compound; symmetry; theory; result
RbK(BrO3)2; R3m; r2SCAN meta-GGA; "maximum zone-center phonon frequency without the nonanalytic correction 812 1/cm; Raman shift of the strongest line from 700 to 1400 cm⁻¹ 800 1/cm; Raman scattering efficiency of the strongest peak in the 700–1400 cm⁻¹ range 324.9 10⁻⁹ per cm and steradian; Raman efficiency summed over all non-longitudinal modes between 700 and 1400 cm⁻¹ 677.2 10⁻⁹ per cm and steradian; Raman area ratio A_peak/A_total (strongest peak within 700–1400 cm⁻¹ over full spectrum) 39 %"
Na2Ir(HF2)F4; C2/m; r2SCAN meta-GGA; "maximum zone-center phonon frequency without the nonanalytic correction 1372 1/cm; wavenumber of the most intense infrared absorption band 1181 1/cm; relative contribution of the strongest band to the total infrared intensity 72 %; integrated intensity of the strongest infrared band 5350 km/mol per formula unit; total integrated infrared absorption intensity per unit volume 61.06 km/mol per Å³"
Li8Pb3; R-3m; r2SCAN meta-GGA; "maximum zone-center phonon frequency without the nonanalytic correction 335 1/cm; lowest optical phonon frequency 42 1/cm; root-mean-square vibrational frequency 237 1/cm"
SnBrCl; Pnma; r²SCAN+rVV10; maximum zone-center phonon frequency without the nonanalytic correction 214 1/cm